Within PBEsol ΔSCF on r²SCAN+rVV10 geometries, a C atom (bonded to 3 H and C; one of 6 alike) of intact adsorbed SiH2(NHtBu)2 on p(2×2) asymmetric-dimer reconstruction of clean Si(100) (surface coverage 0.42 nm⁻²) (remark: its lab check passed, but had no case like this; at best metastable, as a reacted form is lower) is found to have a BE(C 1s) relative to E_vac of the surface prior to adsorption (single-line experimental calibration) of 289.56 eV.

Within HSE06+D3(BJ), a pristine Al-Sn bond near the interface of non-crystalline Al2O3 on SnO(001) (0.7 Å into the SnO from interface 1, total charge 0, reaction: Al-Sn + HF → Al-F + H-Sn) (remark: one path at one site in one model; may include a change elsewhere in the stack; the end differs between HSE06 and r2SCAN; not checked against measurements) is found to have a FS energy referenced to the separated reactants, neutral site and gas-phase HF of -0.69 eV.

Vacancy-mediated migration of Y in Ta2C (P-3m1) (substitutional on the Ta site, paired with V_Ta) was studied in r2SCAN (remark: not checked against measurements; activation energies built on it missed their lab check), where its barrier to migration parallel to the (001) plane equals 4.25 eV, its upper bound on the migration barrier for three-dimensional diffusion equals 6.69 eV and its E_saddle,max (solute hops) − E_min (solute–vacancy pair) equals 3.13 eV.

A free-standing 1.94 nm thick (100) film of IrSi (Pnma) (21-atomic-layer slab, both surfaces Si-terminated, unrelaxed spacing of 1.00 Å to the subsurface Ir layer, T = 300 K, transport along [010]) was studied in r2SCAN (remark: not checked against measurements), where its ballistic conductance divided by width (Gb/W) equals 15.3 G₀/nm, its ballistic conductance per unit cross-sectional area equals 0.612 ×10¹⁵ S/m², its (G_bal/A)/(G_bal/A)_bulk equals 0.898 and its conductivity normalised by its bulk value at the same constant τ equals 0.755.

Within HSE06, Ir incorporated on the Sn sublattice (Ir(Sn)) in cassiterite (SnO2) (charge +1, spin 1, about D2h symmetry, nucleus: O with 1 Ir at 1.97 Å and 2 Sn at 2.09 to 2.12 Å, 1.97 Å from the atom with the most spin, mean of 4 alike) is found to have a spin-up minus spin-down p occupation in the atom's PAW sphere of 0.083 electrons.

Within BEEF-vdW on rev-vdW-DF2 geometries, an ordered monolayer of the thiol C6H5F9S (R-SH → RS* + H*, R = 1H,1H,2H,2H-perfluorohexyl, H* on a surface anion) on pristine (110) surface of rutile TiO2 (remark: not checked against measurements; sensitive to the slab's thickness; a small difference, which magnifies errors) is found to have a grafting energy per additional molecule between grafting densities of 2.09 and 2.61 nm⁻² (negative = favourable) of -0.6 eV.

Within rev-vdW-DF2, W in place of one Ni atom 1.4 Å below the Al-terminated NiAl(100) surface (remark: this method missed its lab check on pure metals; the clean slab may be magnetic) is found to have an incorporation energy of W in place of Ni with respect to crystalline W and ferromagnetic crystalline Ni of 1.81 eV.

Within HSE06-D3(BJ)//r²SCAN+rVV10, the reaction SnH4(g) + H* → SnH3* + H2(g) (exchange with a surface group; the two bonds swap partners) at a surface Ge atom on Ge(001)-(2×1)-H surface (cell cross-section 2.56 nm² parallel to the surface) (remark: not checked against measurements) is found to have an activation barrier from the adsorbed state of 1.70 eV, an apparent barrier referenced to separated reactants of 1.32 eV, a backward barrier from the adsorbed products of 2.12 eV and an overall energy barrier including desorption (largest rise from any state to a later one) of 1.70 eV.

An O atom (bonded to 4 In; 3.13 Å from the defect) at an O vacancy (charge +2; the missing O was bonded to 2 In, 1 Ga and 1 Zn; nearest metals Zn at 2.3 Å, In at 2.5 Å, In at 2.7 Å, Ga at 2.9 Å and In at 3.1 Å) in amorphous 3:1:1 indium-gallium-zinc oxide was studied in r2SCAN (remark: not checked against measurements; a learned potential made the glass; without the cell's charged background, about 0.2 eV higher per unit of positive charge; with the core hole its sign may differ), where its O 1s BE shift (initial state only) vs. mean O BE of the defect-free film equals 0.14 eV and its change in the atom's initial-state O 1s binding energy on introducing the defect equals 0.03 eV.

Within CCSD(T)//ωB97X-D3(BJ), the homogeneous gas-phase protolytic reaction between BCl(NH2)2 and NH3 producing B(NH2)3 and HCl (remark: the same calculation in ωB97M-V missed its lab check on activation energies) is found to have an activation enthalpy at 298 K relative to the separated reactants on the singlet surface of 46.7 kJ/mol.

Within r²SCAN+rVV10, rearranged OH-terminated amorphous InGaZnO4 after adsorption of 5.2 HCl/nm² (simulation cell with a 1.16 nm² cross-section parallel to the surface) (remark: a rebuilt layer, which a real surface needn't reach; one patch of a glass that a learned potential made) is found to have a ⟨q_Bader⟩ after modification, surface Zn coordinated by 1 added Cl of 1.29 e, a mean Zn–O back-bond length before modification, for back bonds that stay intact, surface Zn bonded to 1 of the added Cl of 1.989 Å and a mean d(Zn–O) of intact back bonds, post-modification, surface Zn with 1 added Cl of 1.982 Å.

gaseous SbCl2(NHMe2) (name: dichloro(dimethylamine)antimony) was studied in ωB97M-V//ωB97X-D3(BJ) (remark: not checked against measurements), where its adiabatic IP equals 6.07 eV.

An added O atom (bonded to 2 Si at 1.64 to 1.68 Å with an angle of 147°; at the interface) at a Si dangling bond (backed by three Si, a model of the Pb1 centre) with added O (charge +1; 0.5 Å into the Si from the interface) in a stack of Si4O5N2/Si(001) was studied in PBEsol ΔSCF on HSE06 geometries (remark: atoms' shifts narrowly missed their lab check; one small model of the interface), where its oxygen 1s binding energy minus its average over the interior of the amorphous Si4O5N2 lacking the defect equals -0.58 eV, its initial-state part of ΔEB(O 1s) w.r.t. the mean EB of interior sites in amorphous Si4O5N2 with the defect absent equals 0.35 eV and its O 1s final-state shift, referenced to the mean peak position in the interior of the pristine amorphous Si4O5N2 equals -0.93 eV.

Within r2SCAN, dissolved Fe in TaN (P-62m) (rich limits set by the pure elements or spontaneous vacancies, ignoring other compounds) (remark: not checked against measurements; may not be converged with the cell's size; this route is in doubt) is found to have a Q_int (equilibrium, Ta-rich, from the most stable site) of 5.94 eV and a Q_int (equilibrium, N-rich, from the most stable site) of 8.64 eV.

Within r2SCAN, bulk fcc Au without defects (loaded normal to the (111) plane at 0 K, laterally constrained and unsheared, in its minimal cell (no slip allowed)) is found to have an average transverse stress at the maximum normal stress, tensile positive of 12.1 GPa.

The etch step (*N)2(*NH)Si(OH) + HF(g) + H2O(g) → (*N)2SiF(OH)···*NH2 + H2O(g) (HF adding across the Si-N back bond (to *NH), with H2O as the proton's relay) on β-Si3N4(0001) with surface group densities of 6.0 nm⁻² for NH2 and 6.0 nm⁻² for NH (computational cell spanning 1.50 nm² in the surface plane) was studied in HSE06-D3(BJ)//r²SCAN+rVV10 (remark: r2SCAN+rVV10 missed its lab check on barriers), where its ΔE‡ measured from the separated reactants equals 0.13 eV.

the homogeneous gas-phase protolytic reaction between WCl6 and CH3SH producing W(CH3S)Cl5 and HCl was studied in r²SCAN-D4//ωB97X-D3(BJ) (remark: the same calculation in ωB97M-V missed its lab check on transition metals' reaction enthalpies), where its enthalpy of reaction at 298 K equals 5.8 kJ/mol.

Within RPBE, As at the coincidence interface of Mo(001) with TiN(001) (one solute atom per 0.79 nm², matched at 8:9 surface cells, rotated by 45°, TiN strained by -0.7% and -0.7%) (remark: the same calculation in r2SCAN missed its lab check; an idealized interface, with no sites tried inside the TiN) is found to have a change in Griffith work of interfacial separation per solute atom (Rice-Wang, negative if embrittling), solute on the TiN fracture surface of 1.70 eV.

Within r²SCAN molecular dynamics, the recoil ejection of OSiF2(OH) from the surface of amorphous SiO2 bearing free OH, reconstructed and then loaded with 5.5 HF per square nanometre (OSiF2(OH) launched as a whole with 14.4 eV along the outward normal, its O having 1 bond to surface Si and lying 2.54 Å below the outermost atom, 1.45 nm² surface cell, T = 0 K, single trajectory) (remark: a learned potential made the glass) is found to have a potential energy gain after 10.3 fs of 1.75 eV, a potential energy gain after 20.8 fs of 3.59 eV, a potential energy gain after 34.3 fs of 6.12 eV, a potential energy gain after 49.3 fs of 8.58 eV, a potential energy gain after 71.8 fs of 10.11 eV and a potential energy gain after 101.8 fs of 9.39 eV.

an adsorbed Nb monomer at a type-B step (triangular microfacet) on Ir(111) was studied in PBEsol (remark: the same calculation in r2SCAN+rVV10 missed its lab check on metal adatoms), where its atomic adsorption energy at the ascending step edge, relative to the free atom (negative if bound) equals -8.861 eV.

Within one-shot HSE06 on r²SCAN+rVV10 orbitals and geometries, a free-standing slab model of the anatase (I41/amd) TiO2 (101) surface containing 6 cation layers ((2×1) slab cell, clean, 1 Ta-for-Ti and 1 N-for-O substitutions per 39 Å² surface unit cell, dopants at the slab centre) (remark: not checked against measurements; the k-mesh can miss a band edge) is found to have an E_vac − E_VBM averaged over both surfaces of 7.86 eV.

Cu incorporated on the Ti sublattice (Cu(Ti)) in tetragonal TiSrO3 (I4/mcm) (total magnetic moment 0 μB for q = +1 and 1 μB for q = 0) was studied in r2SCAN (remark: depends on the cell's size; may include a distortion of the host itself; such values missed their lab check), where its lattice relaxation energy in charge state +1, starting from the relaxed structure of charge state 0 equals 0.86 eV, its Huang–Rhys S of the final charge state +1 after a vertical transition at the geometry of charge state 0 equals 21, its energy of the effective phonon mode at charge +1, 1D configuration coordinate for the +1/0 transition equals 31 meV, its lattice relaxation energy in charge state 0, starting from the relaxed structure of charge state +1 equals 1.06 eV, its Huang–Rhys S of the final charge state 0 after a vertical transition at the geometry of charge state +1 equals 23 and its energy of the effective phonon mode at charge 0, 1D configuration coordinate for the +1/0 transition equals 39 meV.

substitutional magnesium (Mg_Ga) near the interface in an amorphous HfO2-on-InGa3Zn2O8 stack, both layers amorphous (at a depth of 0.5 Å in amorphous InGa3Zn2O8 from interface 2, 4-fold coordinated by O) was studied in HSE06 (remark: one site in one model; a metastable level; this method missed its lab check; includes rebonding), where its energy of the vertical 0 → -1 charge transition level measured from the valence band edge of amorphous InGa3Zn2O8 equals 2.68 eV, its lattice relaxation energy following the vertical 0 → -1 transition equals 1.68 eV and its mass-weighted displacement ΔQ between charge states 0 and -1 equals 4.7 amu^½ Å.

Within PBEsol on HSE06 geometries, the S-vacancy pair (S(N)–V(N)) in c-BN (charge +1, spin 1/2, about Cs symmetry, nucleus: B with 2 N at 1.55 Å, 1 S at 1.87 Å and 1 B at 2.00 Å, 2.66 Å from the atom with the most spin) (remark: a lower, rearranged state exists) is found to have a ¹¹B Fermi contact term A_iso of 129 MHz, a dipolar hyperfine coupling T of ¹¹B (A∥ = a_iso + 2T) of 10.5 MHz, a ¹¹B quadrupolar coupling constant CQ of 1.40 MHz and a Voronoi spin population of the atom of 0.134 electrons.